Calculated properties

When orthorhombic LaB2C (Pmma, No. 51) is calculated with r2SCAN, the net magnetization is 0.00 μ_B/atom.

We ran PBEsol on trigonal Au2Ti7N6 (P-3m1, No. 164) and found that its heat of formation is -1.62 eV atom⁻¹.